Calculated properties

Task: estimate the HSE06 on r2SCAN geometries result for an In atom (neighbours O at 2.12, 2.14, 2.16, 2.17 and 2.32 Å; nearest metal Zn at 3.07 Å; 5.14 Å from the defect) at an O vacancy holding one H (charge 0; as H on metal; the missing O was bonded to 4 In; nearest metals In at 2.1 Å, In at 2.2 Å, In at 2.6 Å, In at 2.7 Å and Ga at 3.6 Å) in amorphous InGaZnO4 of low density (5.53 g/cm³) (remark: not checked against measurements; a learned potential made the glass; this method's Ga and In couplings were 30 to 70% too small in two measured radicals; the isotropic part lacks core polarization; this form is never the stable one in HSE06).
Answer: isotropic hyperfine interaction with the indium-115 nucleus 17.4 MHz, smallest-magnitude eigenvalue of the In-115 hyperfine matrix 16.7 MHz, principal hyperfine parameter Aii of ¹¹⁵In (second largest in magnitude) 17.1 MHz and principal hyperfine parameter Aii of ¹¹⁵In (largest in magnitude) 18.3 MHz

Q: What does PBEsol + dilute-defect thermodynamics with r2SCAN vibrations give for the V_Al defect in cubic ScAl2 (Fd-3m, #227) (remark: the same calculation in r2SCAN missed its lab check on diffusion in compounds)?
A: The log10 ceq (per lattice site) at 400 °C, stoichiometric composition is -10.4, the log10 ceq (per lattice site) at 400 °C, Al-rich by 0.2 at.% is -12.7 and the log10 ceq (per lattice site) at 400 °C, Sc-rich by 0.2 at.% is -8.1.

Task: estimate the r2SCAN+rVV10 result for monoclinic (P21/c) ZrO2 with Al on 9.38% of the cation sites and V on 9.38% of the cation sites (stress-free, one quasi-random Zr26Al3V3O64 cell).
Answer: average QTAIM atomic charge of Al 2.59 e, average QTAIM atomic charge of Zr 2.68 e, average QTAIM atomic charge of V 2.36 e and average QTAIM atomic charge of O -1.32 e

Q: What does rev-vdW-DF2//r2SCAN+rVV10 give for the etch step *AlF + *F → AlF2(g) (the Al is an adatom, and takes F from the terrace) on Al(111) with 8.2 F per nm² on its terrace (1.10 nm² cell) (remark: not checked against measurements; the initial surface has a lower form)?
A: The reaction energy to the adsorbed product in its most stable configuration found is -0.80 eV.

Task: estimate the r2SCAN+rVV10 result for acetylacetone (enol) adsorbed on bare Co(0001) (0.84 nm² cell).
Answer: shortest distance from the molecule's C to the surface's Co 1.98 Å, shortest distance from the molecule's O to the surface's Co 2.07 Å, Δd_max(C–O)/d0 upon adsorption 9 % and q_Bader of the adsorbed molecule -0.74 e

Task: estimate the scalar-relativistic MP2 result for an isolated neutral Mg–In atom pair (lowest electronic state found, head-on collision, by centre-of-mass energy) (remark: not checked against measurements).
Answer: minimum approach distance at an energy of 1 eV 2.225 Å, minimum approach distance at an energy of 3 eV 1.974 Å, minimum approach distance at an energy of 10 eV 1.608 Å, minimum approach distance at an energy of 30 eV 1.294 Å, minimum approach distance at an energy of 100 eV 1.007 Å and minimum approach distance at an energy of 300 eV 0.764 Å

Q: What does optB88-vdW//r2SCAN+rVV10 give for the reaction O-[C4H12NSi]* + HfCp2Me2 → O-Hf(C5H5)2Me* + [C4H12NSi]Me (HfCp2Me2 = bis(cyclopentadienyl)dimethylhafnium) at a full inhibitor layer of bis(dimethylamino)dimethylsilane (bound by SiMe2(NMe2)2 + H* → SiC4H12N* + C2H7N; 2.1 per nm²) on amorphous SiO2 with 4.1×10¹⁴ OH/cm² (1.45 nm² cell) (remark: not checked against measurements; one patch of a glass that a learned potential made; the slab has a lower form)?
A: The ΔE_rxn (separated reactants → adsorbed products) is -1.22 eV and the reaction energy from the separated reactants to the separated products is -0.39 eV.

Q: What does transition-state theory on HSE06-D3(BJ)//r2SCAN+rVV10 give for the reaction O-H* + MoO2Cl2 → O-MoOCl2(OH)* at a full inhibitor layer of acetic acid (bound by AcOH + OH* → C2H3O2* + H2O; 3.9 per nm²), less one molecule per cell, on amorphous Ta2O5 with 4.7×10¹⁴ OH/cm² (1.27 nm² cell, gas at 10 Pa) (remark: not checked against measurements; from a constrained structure, not a true saddle; one patch of a glass that a learned potential made; other bonds change too; the product can fall back, so it assumes a further step that takes 1 s; the slab has a lower form; with estimated vibrations)?
A: The lg(r_net / s⁻¹) per site, competing pathways excluded, T = 250 °C is -6.8, the lg(r_net / s⁻¹) per site, competing pathways excluded, T = 400 °C is -5.7 and the lg(r_net / s⁻¹) per site, competing pathways excluded, T = 550 °C is -7.0.

Task: estimate the RPBE + a wind-force scattering model result for the jump of one solute Pt atom into a neighboring Cu vacancy in Cu (Fm-3m) (2.53 Å jump with fractional vector 0, 0.5, 0.5) (remark: the same calculation in r2SCAN missed its lab check).
Answer: wind effective valence times resistivity, K, with the current parallel to the atomic jump (negative sign for a wind force along the electron flow) -214 micro-ohm cm

Q: What does r2SCAN-D4//ωB97X-D3(BJ) give for the gas-phase dissociative ionization e⁻ + Al(MeCp) → Al⁺ + MeCp + 2 e⁻ (remark: not checked against measurements)?
A: The thermochemical threshold at 0 K is 9.96 eV.

Q: What does r2SCAN on HSE06 geometries give for P_Si-O_N in β-Si3N4 (charge +1, spin 1/2, on the N site with 3 Si at a mean 1.73 Å, about Cs symmetry, nucleus: Si with 4 N at 1.72 to 1.78 Å, 3.07 Å from the atom with the most spin, mean of 2 alike) (remark: this charge is never the stable one; the isotropic part lacks core polarization)?
A: The ²⁹Si isotropic hyperfine coupling constant is -6.52 MHz and the anisotropic HF interaction constant b for ²⁹Si (defined by A∥ = a + 2b) is -1.15 MHz.

Task: estimate the harmonic transition-state theory on optB88-vdW//rev-vdW-DF2 result for the abstraction of one CH3CH(CH2)CH3 ligand from Al(CH3CH(CH2)CH3)3F* by IrF5* to yield Al(CH3CH(CH2)CH3)2F* and Ir(CH3CH(CH2)CH3)F5* on Al/Ir-terminated IrAl(110) (remark: the same calculation in rev-vdW-DF2 missed its lab check on barriers; a bond is so stretched that an adsorbate may be little more than its pieces; the path may rise further; the barrier may be far too high, as the path may not begin at the reactant's lowest pose; the path may not begin at the reactant's pose; only an estimate, as no saddle converged).
Answer: log10(kf/s⁻¹) at 200 °C, per site at unit coverages -19.7, log10(kf/s⁻¹) at 300 °C, per site at unit coverages -13.9, log10(kf/s⁻¹) at 400 °C, per site at unit coverages -9.8 and log10 of the reverse rate constant in s⁻¹ at 300 °C, per site at unit coverages -18.9